DFT results

Formula; System; Functional; Remark; Isotropic ²³Na hyperfine coupling a [MHz]; Axial ²³Na hyperfine coupling b (A∥ = a + 2b) [MHz]
alpha-quartz SiO2; defect pair of a N substitutional on O and the Na interstitial, charge +1, spin 1/2, about C1 symmetry, nucleus: Na with 5 O at 2.16 to 2.53 Å and 1 N at 2.43 Å, part of the defect, 2.43 Å from the atom with the most spin; r2SCAN on HSE06 geometries; the isotropic part lacks core polarization; -4.79; 0.60
B1 MgO; defect pair of a N substitutional on O and a Na substitutional on Mg, charge -1, spin 1/2, about C4v symmetry, nucleus: Na with 5 O at 2.19 to 2.22 Å and 1 N at 2.21 Å, part of the defect, 2.21 Å from the atom with the most spin; DD-PBE0 on HSE06 geometries; the isotropic part lacks core polarization; 34.2; 10.9